Co3 Mo1 Si5 (#119), neutral Co self-interstitial, 36-atom cell, chemical potentials of the pure elements by optPBE-vdW (remark: doubtful: it includes the strain energy of another functional's geometry) => defect formation energy -0.04 eV
In1 O1 Sr3 (#221), neutral O vacancy, 40-atom supercell by r2SCAN+D4 => density of states within about 0.4 eV of the Fermi level 0.662 states/eV per atom
ZrGe2N4 (Cc) by HSE06 => calculated widest gap near the Fermi level 2.703 eV, calculated gap between filled and empty levels 2.703 eV
C1 Lu4 O3 (#221) by PBEsol => volume 12.9 Å³/atom
Ac1 Cl4 K1 (#123), Na on the K site, 12.5% Na doping by HSE06 => lattice constant a 4.990 Å, lattice constant c 7.398 Å, mean distance from the doped site to its 8 nearest neighbours 3.123 Å, change in volume per atom -1.075 %
Cd4 Mg3 O8 Zn1 (#25), neutral Mg vacancy (site 2 of 2), 32-atom supercell by HSE06 (remark: doubtful: the moment doesn't fit the electron count, so bands are partly filled on this k-mesh) => calculated widest gap near the Fermi level 0.745 eV, calculated gap between filled and empty levels 0.000 eV, net spin moment of the cell 1.5 μB, largest spin moment on one atom 0.217 μB
hexagonal TaB₂, Al on the Ta site, 25% Al doping by LAK => density of states within about 0.4 eV of the Fermi level 0.254 states/eV per atom
B2 Hf1 Ni2 (#139) by PBEsol => elastic constant C33 463.2 GPa, elastic constant C44 181.8 GPa, Poisson's ratio (Hill average) 0.244, longitudinal speed of sound in a polycrystal 6.662 km/s, transverse speed of sound in a polycrystal 3.875 km/s, elastic Debye temperature 594.4 K
Pd6 Zn1 Zr1 (#123), neutral O interstitial, 32-atom supercell by r2SCAN => largest shift of a host atom 0.203 Å
CuAu-ordered CuInS₂, Pt on the Cu site, substituted fraction x = 1/8 by r2SCAN => substitution energy 1.52 eV
O3 Ti1 W1 (#12) by PBEsol => density of states within about 0.2 eV of the Fermi level 0.497 states/eV per atom, shear modulus (Hill average) 85.87 GPa, Young's modulus (Hill average) 228.3 GPa, Poisson's ratio (Hill average) 0.329, longitudinal speed of sound in a polycrystal 6.147 km/s, transverse speed of sound in a polycrystal 3.101 km/s
As2 Cs2 In2 O1 (#12), (0 1 0) surface, d_slab = 8.7 Å by HSE06 => surface energy 0.43 J/m2
Ni3 Sb1 Sn2 (#63), (1 1 0) surface, d_slab = 17.7 Å by BEEF-vdW => density of states within about 0.2 eV of the Fermi level 0.572 states/eV per atom
Cu3 Zr1 (#194), (0001) surface, d_slab = 10.4 Å by WC => calculated band gap 0.00 eV
Al2 Mg1 Pt4 Y1, slab model of the (112̄0) surface, around 9 Å in thickness, indices relative to the ordered structure's axes by PBEsol => lattice constant a 7.428 Å, lattice constant b 8.728 Å, mean distance to the nearest neighbour 2.588 Å, height between the outermost atoms 7.215 Å
H1 Hf1 I1 Te1 (#160), free-standing 2D crystal, number of layers: 1 by HSE06+D3(BJ) => calculated band gap 2.45 eV
BaInAlTe4 (P4/nbm), (101) surface, 8.1 Å film by HSE06 => surface energy 0.41 J/m2
H4 Pd1 Rb2 (#136), (1 0 0) surface, d_slab = 11.6 Å by r2SCAN => surface energy 0.21 J/m2
Ca2 Ga1 Pt4 Si3 (#115), neutral H interstitial, 40-atom cell, chemical potentials of the pure elements by r2SCAN => defect formation energy 0.36 eV
Au2 Cs1 P1 (#63), (0 1 0) surface, d_slab = 21.6 Å by r2SCAN => surface energy 0.18 J/m2
Po3 Ra2 Sr1 (#164), (101̄0) surface, d_slab = 17.4 Å by HISS => calculated smallest direct gap 1.592 eV
Ga2 La1 Sc1 (#123), neutral Sc vacancy, 32-atom supercell by r2SCAN => mean outward shift of the defect site's first shell of neighbours -0.249 Å, largest shift of a host atom 0.255 Å
In4AlN5 (Cm) by PBEsol (remark: doubtful: the gap is so narrow that the bands may be crossed or inverted) => calculated smallest direct gap 0.111 eV
Pb3 S4 Sn1 (#6), Bi on the Sn site, substituted fraction x = 1/4 by HSE06 => calculated widest gap near the Fermi level 0.306 eV, calculated gap between filled and empty levels 0.000 eV
In1 P1 Sr1 (#156), Tl on the In site, substituted fraction x = 1/9 by PBEsol => substitution energy 0.20 eV
Sr5Tl3 (Fmmm), neutral Sr vacancy (site 1 of 3), 32-atom cell by mTASK => density of states within about 0.4 eV of the Fermi level 0.797 states/eV per atom
sinoite (Si₂N₂O), Mo on the Si site, substituted fraction x = 1/24 by vdW-DF2 => net spin moment of the cell 2.004 μB, largest spin moment on one atom 1.518 μB
Ca1 La9 Y2 (#123), neutral Y self-interstitial, 24-atom cell, chemical potentials of the pure elements by WC (remark: doubtful: it includes the strain energy of another functional's geometry) => defect formation energy 1.53 eV
Ga1 In3 P2 Sb2 (#160), neutral In on the Ga site, 32-atom cell, chemical potentials of the pure elements by r2SCAN+D3(BJ) => defect formation energy 0.27 eV
N1 Ta1 V1 (#8) by PBEsol => energy of formation -1.05 eV/atom
Hf1 S8 Ti1 Zr2, neutral S vacancy (site 8 of 8) in a sheet, 36-atom supercell by HSE06 (remark: doubtful) => electron affinity 5.01 eV
Ti5O2 (C2/c), (001) surface, 10.7 Å film by LDA => density of states within about 0.2 eV of the Fermi level 0.849 states/eV per atom